First-principles data

[DFT-r2SCAN] cubic Na3TeF in Pm-3m, I-for-Te substitution, 1 of 8 replaced (remark: doubtful): spectral reflectance at 589 nm = 6.396 %, refractive index at 589 nm = 1.603, imaginary refractive index (589 nm) = 0.274, refractive index at 193 nm = 1.751, imaginary refractive index (193 nm) = 1.233